Computed values

Formula & Symmetry & Case & Theory & Remark & Result \\
\hline
AgAlTeS & #9 & - & r2SCAN+rVV10 & - & rms displacement of Ag along the a axis at 298 K 0.166 Å; rms displacement u_rms of Ag along [010] at T = 298 K 0.167 Å; 298 K rms displacement ⟨u_c²⟩^(1/2) of silver atoms 0.168 Å; rms displacement of Al along the a axis at 298 K 0.115 Å; rms displacement u_rms of Al along [010] at T = 298 K 0.113 Å; 298 K rms displacement ⟨u_c²⟩^(1/2) of aluminum atoms 0.108 Å \\
ordered Hg0.5Cd0.5O & #166 & holes & r2SCAN+SOC & The undoped crystal's own electrons and holes change the coefficient by 10 μV/K or more up to 10¹⁹ per cm³ at 900 K, and the second set's often at heavier doping and lower temperature too. Those values hang on the gap, and on giving electrons and holes the same relaxation time. r2SCAN usually makes a gap too narrow. HSE06 gives these bands a gap of 1.96 eV & peak thermoelectric power factor per relaxation time at 300 K 51 ×10¹⁰ W/(m K² s); peak thermoelectric power factor per relaxation time at 600 K 96 ×10¹⁰ W/(m K² s); peak thermoelectric power factor per relaxation time at 900 K 130 ×10¹⁰ W/(m K² s) \\
BaCaCdSb2 & #36 & - & r2SCAN+rVV10 & - & Ba-projected mean phonon frequency 77 cm⁻¹; Ca-projected mean phonon frequency 160 cm⁻¹; Cd-projected mean phonon frequency 93 cm⁻¹; Sb-projected mean phonon frequency 103 cm⁻¹ \\
Ba2WO3F4 & Cc & - & r2SCAN meta-GGA & - & stiffness matrix element C11 98.2 GPa; stiffness matrix element C12 46.0 GPa; stiffness matrix element C13 50.7 GPa; stiffness matrix element C22 94.7 GPa; stiffness matrix element C23 48.2 GPa; stiffness matrix element C33 122 GPa \\
MnSn4Te5 & I4 & at 300 K & r2SCAN+rVV10 & - & frequency below which phonons contribute 50% of κL 39 cm⁻¹; frequency below which phonons contribute 90% of κL 94 cm⁻¹ \\
PdSi3P4 & #121 & - & r2SCAN meta-GGA & - & highest electromechanical coupling k² in the thickness-shear mode 4.2 %; max. e31,f (clamped film) 0.80 C m⁻²; highest figure of merit for piezoelectric energy harvesting 3.5 GPa \\
Sr3(BO3)As & #194 & electrons & r2SCAN+SOC & - & absolute Seebeck coefficient S(T = 900 K) at doping level N = 1e+18 cm⁻³ -630 μV/K; absolute Seebeck coefficient S(T = 900 K) at doping level N = 1e+19 cm⁻³ -436 μV/K; absolute Seebeck coefficient S(T = 900 K) at doping level N = 1e+20 cm⁻³ -270 μV/K; absolute Seebeck coefficient S(T = 900 K) at doping level N = 1e+21 cm⁻³ -153 μV/K \\
lithium orthotellurate & #148 & holes & r2SCAN+SOC & The holes are so heavy that they may hop rather than move in bands, which the calculation assumes & absolute Seebeck coefficient S(T = 600 K) at doping level N = 1e+18 cm⁻³ 857 μV/K; absolute Seebeck coefficient S(T = 600 K) at doping level N = 1e+19 cm⁻³ 659 μV/K; absolute Seebeck coefficient S(T = 600 K) at doping level N = 1e+20 cm⁻³ 460 μV/K; absolute Seebeck coefficient S(T = 600 K) at doping level N = 1e+21 cm⁻³ 259 μV/K \\
Tb2O2S & P-3m1 & - & r2SCAN meta-GGA & - & phonon cutoff frequency 558 cm⁻¹; zone-center wavenumber νLO of the highest longitudinal mode 557 cm⁻¹; mean phonon frequency 273 cm⁻¹; Debye temperature from the mean phonon frequency 523 K; maximum phonon gap 0 cm⁻¹; E_ZPE 50.7 meV atom⁻¹ \\
YScO2S & #99 & holes & HSE06+SOC & - & peak thermoelectric power factor per relaxation time at 300 K 41 ×10¹⁰ W/(m K² s); peak thermoelectric power factor per relaxation time at 600 K 87 ×10¹⁰ W/(m K² s); peak thermoelectric power factor per relaxation time at 900 K 110 ×10¹⁰ W/(m K² s) \\
Ni2InSbO6 & #146 & - & r2SCAN+U & - & phonon free energy at 50 K 67 meV atom⁻¹; phonon free energy at 100 K 66 meV atom⁻¹; phonon free energy at 200 K 59 meV atom⁻¹; phonon free energy at 298 K 44 meV atom⁻¹; phonon free energy at 600 K -38 meV atom⁻¹; phonon free energy at 1000 K -202 meV atom⁻¹ \\
D019 Ti3In & - & - & r2SCAN meta-GGA & without LO-TO splitting & highest-frequency Γ mode without LO–TO splitting 270 cm⁻¹ \\
C12H8FeN10 & #12 & - & r2SCAN+rVV10 & - & phonon free energy at 50 K 182 meV atom⁻¹; phonon free energy at 100 K 181 meV atom⁻¹; phonon free energy at 200 K 174 meV atom⁻¹; phonon free energy at 298 K 164 meV atom⁻¹; phonon free energy at 600 K 111 meV atom⁻¹; phonon free energy at 1000 K 0.0 meV atom⁻¹ \\
KHoBeF6 & #11 & for T = 300 K & r2SCAN meta-GGA & - & median mean free path of heat-carrying phonons 4.6 nm; median phonon group velocity (heat-carrying modes) 2.2 km s⁻¹; median lifetime of the phonons responsible for heat conduction 1.7 ps \\
elpasolite Cs2LiLuCl6 & - & - & r2SCAN+rVV10 & - & root-mean-square displacement of Cs along one axis at 298 K 0.144 Å; root-mean-square displacement of Li along one axis at 298 K 0.177 Å; root-mean-square displacement of Lu along one axis at 298 K 0.104 Å; root-mean-square displacement of Cl along one axis at 298 K 0.142 Å \\
Pb2HgO2Cl2 & #12 & holes & r2SCAN+SOC & - & peak thermoelectric power factor per relaxation time at 300 K 5.1 ×10¹⁰ W/(m K² s); peak thermoelectric power factor per relaxation time at 600 K 15 ×10¹⁰ W/(m K² s); peak thermoelectric power factor per relaxation time at 900 K 25 ×10¹⁰ W/(m K² s) \\